{"formula": "monoclinic HfO2", "sg": "P21/c", "case": "osmium-on-hafnium substitution, charge -3, spin 1/2, about C1 symmetry, nucleus: Hf with 7 O at 2.06 to 2.32 Å and 1 Os at 2.62 Å, 2.62 Å from the atom with the most spin", "xc": "DFT-HSE06", "remark": "hardly checked against measurements for such a metal; this charge is never the stable one; the isotropic part lacks core polarization", "¹⁷⁷Hf A-tensor eigenvalue of smallest magnitude [MHz]": -10.0, "principal component of A(¹⁷⁷Hf) with the second-largest magnitude [MHz]": -10.5, "¹⁷⁷Hf A-tensor eigenvalue of largest magnitude [MHz]": -12.7}
{"formula": "amorphous In-Ga-Zn-O (In:Ga:Zn = 1:2:1)", "case": "Ga atom (bonded to 4 O; to 5 O without the defect; 2.13 Å from the defect) at an O vacancy (charge +2; the missing O was bonded to 2 In, 1 Ga and 1 Zn; nearest metals Ga at 2.1 Å, In at 2.3 Å, Zn at 2.6 Å, In at 3.1 Å and Zn at 3.3 Å)", "xc": "DFT-r2SCAN", "remark": "not checked against measurements; a learned potential made the glass; without the cell's charged background, about 0.2 eV higher per unit of positive charge; with the core hole its sign may differ", "initial-state ΔBE(Ga 1s) vs. the Ga mean in the defect-free film [eV]": -0.08, "Ga 1s BE shift (initial state only, same atom, defective minus pristine) [eV]": 0.19}
{"formula": "Zn interstitial near the amorphous Al2O3/amorphous InGa3Zn2O8 interface", "case": "0.7 Å into the amorphous InGa3Zn2O8 from interface 2, bonded to 4 O at charge +2", "xc": "DFT-r2SCAN", "remark": "one site in one model; shallow levels aren't counted; includes a wider rearrangement of the stack", "most stable charge state over the full EF range of the a-InGa3Zn2O8 bandgap [e]": 2}
{"formula": "hexagonal GaN", "case": "pair made of a manganese-on-gallium substitution and a boron-on-gallium substitution, charge 0, C1 symmetry, local vibrational mode: the highest of 9", "xc": "HSE06 at r²SCAN's lattice", "remark": "may lie within the host's longitudinal optical band", "harmonic frequency ω [cm⁻¹]": 796}
{"formula": "the reaction Ru(dmbd)(CO)3* → Ru(CH3C(CH2)C(CH2)CH2)(CO)3* + H* on Al-terminated RuAl(100) precovered with 22.3 Ru per nm²", "case": "1.61 nm² cell, dmbd: 2,3-dimethylbutadiene", "xc": "harmonic transition-state theory on RPBE//rev-vdW-DF2", "remark": "an adsorbed state may be short-lived; it may split as it lands; the search may have missed a lower arrangement of the layer; may be too fast, as any rise to the separated fragments isn't counted", "log10(kf/s⁻¹) at 200 °C": 10.5, "log10(kf/s⁻¹) at 300 °C": 11.0, "log10(kf/s⁻¹) at 400 °C": 11.3}
{"formula": "a free-standing (100) film of 6 cation layers cut from antipolar orthorhombic (Pbca) ZrO2", "case": "indexed on a 10.1 × 5.3 × 5.1 Å cell, at -1.5% biaxial strain, bare", "xc": "HSE06 on r²SCAN+rVV10 geometries", "remark": "not checked against measurements; it may have no barrier to the lower form; only metastable", "surface energy (mean of both faces, relative to the equally strained crystal) [J/m²]": 1.8, "ΔE vs. unstrained bulk m-phase (P21/c) [meV per cation]": 566.1, "absolute vacuum-level difference between the two surfaces [eV]": 0.00}
{"formula": "Al/Ru(0001) (single adatom, 3% biaxial compression)", "xc": "transition-state theory on PBEsol with r²SCAN+rVV10's prefactor", "remark": "not checked against measurements; only a scale, as the barrier is under 3 kT", "per-path rate constant for hopping in the lowest-barrier direction at 250 °C [s⁻¹]": 1.9e+11, "per-path rate constant for hopping in the lowest-barrier direction at 400 °C [s⁻¹]": 3.6e+11}
{"formula": "hexagonal BN", "case": "pair made of an oxygen-on-nitrogen substitution and antisite nitrogen on the boron sublattice, at the measured lattice, charge -1, Cs symmetry, atom: the defect's O, with 2 B as neighbours", "xc": "DFT-r2SCAN", "largest eigenvalue of the on-site force-constant matrix (all other atoms held fixed) [eV/Å²]": 51.3, "middle eigenvalue of the on-site force-constant matrix with all other atoms held fixed [eV/Å²]": 27.0, "minimum principal value of the onsite force-constant tensor Φii (all other atoms clamped) [eV/Å²]": 7.83}
{"formula": "hydroxylated β-Ga2O3(010) surface with 5.8 terminal and 5.8 bridging OH groups per nm²", "case": "C atom (bonded to 3 H and O) of intact adsorbed MeOH, coverage 0.73 per nm²", "xc": "PBEsol ΔSCF on r²SCAN+rVV10 geometries", "remark": "not checked against measurements", "BE(C 1s) − BE(1s of C bonded to 3 H and O in gaseous MeOH) [eV]": -0.70}
{"formula": "neutral Si–O bond hydrolysis in Si(OH)2F–OSiH3 (SiO2 cluster model) in water", "case": "1 further explicit water, in pure water, associative path", "xc": "ωB97M-V/SMD//B3LYP-D4", "remark": "this method missed its lab check", "overall free-energy barrier ΔG‡ (25 °C, largest climb from the reactants or any earlier minimum) [kJ/mol]": 80.7, "lg(k/s⁻¹) per bond from Eyring theory in pure H2O at 25 °C": -1.3}
{"formula": "AlN(10-10) surface with each top-layer Al capped by one NH2 and each top-layer N by one H", "case": "band of the antisymmetric Si-C stretch of CH3 bonded to Si (mixed with the rock of CH3 bonded to Si; 2 modes per cell) at the reacting site after the step N-H* + SiMe3(NMe2) → N-SiMe3* + HNMe2, 0.9 nm² cell", "xc": "DFT-PBEsol", "remark": "not checked against measurements; the product may have lower forms; rough, from few k-points", "infrared intensity per cell, sum of the two in-plane polarizations [km/mol]": 35}
{"formula": "Ir(acac)(CO)2* = Ir(acac)(CO)* + CO* on H-covered Ir(211), 5.5 H per nm²", "case": "1.82 nm² cell, acac: acetylacetonate", "xc": "optB88-vdW//rev-vdW-DF2", "remark": "the same calculation in rev-vdW-DF2 missed its lab check on clean surfaces' barriers; an adsorbed state may be short-lived", "barrier height from the adsorbed reactant to the transition state [eV]": 0.00}
{"formula": "bulk SiGe (F-43m) in which 3.12% of the germanium sites are occupied by cadmium (impurity density 7.3×10²⁰ cm⁻³)", "case": "ordered alloy, periodic array of neutral dopants, at the undoped r2SCAN lattice, no spin-orbit coupling", "xc": "DFT-r2SCAN", "remark": "not checked against measurements", "doping shift ΔEv of the lowest-energy component of the split VB edge [eV]": -0.551, "weight of the lowest split VBM level in the spectral function [%]": 26, "doping-induced shift of the second-lowest VBM-derived level [eV]": 0.348, "spectral weight of the second-lowest sublevel of the split valence band edge [%]": 72}
{"formula": "amorphous SiOₓ with x = 1.75 (modelled as Si40O70)", "case": "reaction Si-Si + NH3 → Si-NH2 + H-Si of one molecule with one Si-Si bond, at one 2.3 Å bond picked for a low product, with the attacked Si bonded to 3 O and 1 Si, and the leaving Si to 3 O and 1 Si at angles of 110°, 110° and 111° to the bond", "xc": "r²SCAN on r²SCAN+rVV10 geometries", "remark": "not checked against measurements; the glass is a bond-switching model", "energy of the pre-reaction complex relative to the gas-phase molecule and the bare glass [eV]": 0.16}
{"formula": "sapphire (Al2O3)", "case": "technetium-on-aluminum substitution, charge 0, spin 1, about C1 symmetry, nucleus: Al with 6 O at 1.85 to 1.96 Å, 2.84 Å from the atom with the most spin", "xc": "PBEsol on HSE06 geometries", "remark": "the isotropic part lacks core polarization", "²⁷Al Fermi contact coupling A_iso [MHz]": 7.84, "²⁷Al anisotropic hyperfine constant b (A∥ = a + 2b) [MHz]": 0.82}
{"formula": "borosilicate glass with four B to 15 Si (modelled as Si30B8O72)", "case": "one H2O molecule, at one cell's bottleneck, centred 2.09 Å from the nearest atom of the undisturbed glass, closest contact H to O 1.78 Å, at the transition state", "xc": "r²SCAN+rVV10", "remark": "the glass is a bond-switching model; what the saddle joins is unconfirmed; the barrier is only a lower bound for its path; a lower path may be missing", "net AIM charge on the molecule [e]": 0.01, "length of the molecule's longest bond [angstrom]": 0.982, "maximum displacement d_max of any glass atom [angstrom]": 0.82, "host strain energy [eV]": 1.52}
{"formula": "gas-phase protonolysis Sn(N(CH3)2)4 + HI → Sn(N(CH3)2)3I + HN(CH3)2", "xc": "collision theory for hard spheres 5 Å across", "remark": "not checked against measurements; no saddle was found, and the real rate may be far lower; one step's saddle wasn't found in DFT", "decadic logarithm of an upper limit on the reaction rate constant in cm³ per molecule per second at 100 °C in the high-pressure limit": -9.6, "decadic logarithm of an upper limit on the reaction rate constant in cm³ per molecule per second at 200 °C in the high-pressure limit": -9.6, "decadic logarithm of an upper limit on the reaction rate constant in cm³ per molecule per second at 300 °C in the high-pressure limit": -9.5, "decadic logarithm of an upper limit on the reaction rate constant in cm³ per molecule per second at 400 °C in the high-pressure limit": -9.5}
{"formula": "diamond cubic Si", "case": "pair made of an interstitial sodium atom and a zinc substitutional, charge 0, spin 1/2, about Cs symmetry, nucleus: Si with 4 Si at 2.35 to 2.36 Å, 3.75 Å from the atom with the most spin, mean of 2 alike", "xc": "DFT-HSE06", "remark": "probably depends on the cell's size; the isotropic part lacks core polarization", "²⁹Si isotropic hyperfine coupling constant [MHz]": -14.6, "axial spin-dipolar term b of the ²⁹Si A-tensor (A∥ = a_iso + 2b) [MHz]": -5.18}
{"formula": "cubic Y2O3", "case": "pair made of a zirconium-on-yttrium substitution and a zirconium-on-yttrium substitution, in its lowest form at each charge", "xc": "DFT-HSE06", "remark": "not checked against measurements", "minimum principal component of the elastic dipole tensor for q = 0 (positive = expansive) [eV]": -12.4, "median of the three elastic dipole tensor eigenvalues for the defect with charge 0 (positive when the crystal tends to expand) [eV]": -7.0, "largest principal value of the elastic dipole tensor in charge state 0 (positive for lattice expansion) [eV]": -6.1}
{"formula": "hydroxylated (101) face of α-cristobalite SiO2 with 4.9 OH nm⁻² present as single silanols", "case": "band of the umbrella of CH3 bonded to N (4 modes per cell) at the reacting site after the step O-Mo(NMe2)3* → O-MoH(NMe2)2* + MeN=CH2 (earlier: Mo(NMe2)4 binds at O-H and loses NMe2 as HNMe2), 1.6 nm² cell", "xc": "r²SCAN+rVV10", "remark": "such values missed their lab check in r2SCAN+rVV10; the product may have lower forms", "lowest harmonic normal-mode frequency within the band [cm⁻¹]": 1409, "ν̃_harm of the band's highest-wavenumber component [cm⁻¹]": 1453}
{"formula": "orthorhombic RhSi", "sg": "Pnma", "case": "tantalum diffusion by exchange with a vacancy, on Rh's site, paired with a vacancy of Rh, axes b < a < c", "xc": "optB86b-vdW on r²SCAN geometries", "remark": "not checked against measurements; may not be converged with the cell's size", "binding energy of the solute–vacancy pair (positive values mean binding) [eV]": 0.29}
{"formula": "Si-doped m-Hf0.75Zr0.25O2 (P21/c), 6.25 cat% Si", "case": "stress-free, one quasi-random Hf23Zr7Si2O64 cell", "xc": "r²SCAN+rVV10", "remark": "not checked against measurements", "arithmetic mean of the Voigt and Reuss bulk moduli [GPa]": 207, "GH [GPa]": 94}
{"formula": "2H-WS2", "sg": "P63/mmc", "case": "C on S's site next to a vacancy of W, 2H polytype, at the measured lattice, charge 0, C1 symmetry, local vibrational mode: the 3rd highest of 6", "xc": "DFT-HSE06", "harmonic frequency ω [cm⁻¹]": 511}
{"formula": "4H-SiC", "case": "interstitial tantalum atom, 4H polytype, charge +2, spin 1/2, about Cs symmetry, nucleus: Si with 4 C at 1.84 to 2.01 Å and 1 Ta at 2.51 Å, 2.51 Å from the atom with the most spin, mean of 2 alike", "xc": "DD-PBE0 on HSE06 geometries", "remark": "the isotropic part lacks core polarization", "²⁹Si isotropic hyperfine coupling constant [MHz]": 13.3, "axial spin-dipolar term b of the ²⁹Si A-tensor (A∥ = a_iso + 2b) [MHz]": -1.41}